DFT results

formula & case & theory & remark & result \\
\hline
C on N's site in a stack of amorphous HfO2 between TiN(001) electrodes & in the electrode's outer plane at interface 1, at a site bonded to 5 Ti, 8.6×10¹³ per cm² & LAK & one site in one model; not checked against measurements & formation energy for an electron chemical potential equal to the electrode Fermi level, using graphite and gas-phase N$_2$ molecules as references 2.12 eV \\
Ge on Al's site in a stack of amorphous Al$_2$O$_3$ between Mo(110) electrodes with 6.2 more O per nm² & interface 1, 2.4 Å from the electrode's outer plane, site bound to 5 O, 8.9×10¹³ /cm² & DFT-HSE06 & one site in one model; includes a wider rearrangement of the stack; a hybrid's energy for a metal is a doubtful reference; not checked against measurements & formation energy at the electrode's Fermi level (against Ge and fcc Al) 3.62 eV \\
Ti on Hf's site in a stack of monoclinic HfO2(001) between Ti3AlC(001) electrodes & 8.4 Å from the electrode's outer plane at interface 2, in the monoclinic HfO2, at a site bonded to 7 O, 7.5×10¹³ per cm² & LAK & one site in one model; far spins add noise; not checked against measurements & formation energy at the electrode Fermi level, referenced to hcp Ti and hcp Hf 1.01 eV \\
Y substituting for Al in amorphous Al$_2$O$_3$ sandwiched between Ru(0001) electrodes & interface 1, 2.4 Å from the electrode's outermost plane, site bonded to 3 O and 2 Ru, 10.5×10¹³ /cm² & LAK & one site in one model; far spins add noise; not checked against measurements & formation energy at the electrode's Fermi level (against hcp Y and fcc Al) -0.04 eV \\